DFT results

r²SCAN run on TiAl in P4/mmm, L10 structure, in shear on (001) along [100], other stresses relaxed (remark: not checked against measurements; run without spin, though a magnetic state lies lower at the highest stress; in r2SCAN an instability sets in before the peak) finished: critical engineering shear strain at the stress peak = 21 %